| Formula | Case | Method | Remark | Backward pull on the departing fragment at 13.94 fs [eV/Å] | Backward pull on the departing fragment at 25.82 fs [eV/Å] | Backward pull on the departing fragment at 40.99 fs [eV/Å] | Backward pull on the departing fragment at 58.67 fs [eV/Å] | Backward pull on the departing fragment at 79.24 fs [eV/Å] | Backward pull on the departing fragment at 103.26 fs [eV/Å] |
|---|---|---|---|---|---|---|---|---|---|
| initially bare amorphous HfO2, with O replaced by 2 Cl at 2.5 per nm² | recoil ejection of HfCl from the surface, one trajectory at a recoil energy of 19.79 eV, collective outward-normal kick to HfCl including bridging ligands, 3 Hf-O, 3 Hf-Cl and 1 Cl-Hf surface bonds, Hf 3.63 Å below the highest atom, 1.19 nm² cell, 0 K, departing species defined as the kicked atoms and any ligands hanging on them, excluding any that split off | r²SCAN molecular dynamics | may be off, as the trajectory didn't conserve energy well; a learned potential made the glass | 7.40 | 7.67 | 5.75 | 4.08 | 3.68 | 2.97 |